Calculated properties

| compound | symmetry | method | remark | E_form [eV atom⁻¹] |
|---|---|---|---|---|
| Ga2AuPdCa | I-4m2, tetragonal | r2SCAN-L | doubtful: it includes the strain energy of another functional's geometry | -0.6 |